Simulation summary

* unsupported 8-cation-layer (110) slab cleaved from ferroelectric o-Hf$_{0.5}$Zr$_{0.5}$O$_2$ (Pca21), P along c, Hf and Zr ordered on alternate planes, Cl substituted for 1 O per 37 Å² on each face, 2 Cl per O removed: r²SCAN+rVV10 (remark: the same calculation in HSE06 missed its lab check; the k-mesh can miss a band edge) ionization energy from the bulk VBM averaged over both surfaces 8.88 eV
* T-phase (P42/nmc) HfO$_2$ (110) film with 6 layers of metal ions and vacuum on both sides, NH$_3$ adsorbed on both surfaces at 2 per 26 Å² each, indexed to lattice parameters 3.6, 3.6 and 5.2 Å: HSE06 on r²SCAN+rVV10 geometries (remark: not checked against measurements; the film left that phase as it relaxed, and what it became depends on the search; the phase may yet survive in DFT; sensitive to the arrangement of H; the k-mesh can miss a band edge) VBM depth below the mean vacuum level of the two faces 4.47 eV
* unsupported 8-cation-layer (101) slab cleaved from ferroelectric o-ZrO$_2$ (Pca21), bulk P along [001], H$_2$O surface density of 4 per 37 Å² on each of the two faces: one-shot HSE06 on r²SCAN+rVV10 orbitals and geometries (remark: not checked against measurements; it may have no barrier to the lower form; some molecules are loosely bound and turn easily; sensitive to the arrangement of H; only metastable; the k-mesh can miss a band edge) ionization energy I at the face with positive polarization charge 4.75 eV, ionization energy (IE) at the face with negative polarization charge 7.66 eV, E$_{ea}$ (positively polarised face) 0.31 eV, E$_{vac}$ − E$_{CBM}$ at the negative polar face 3.21 eV, calculated E$_{gap}$ (counting any surface states) 4.44 eV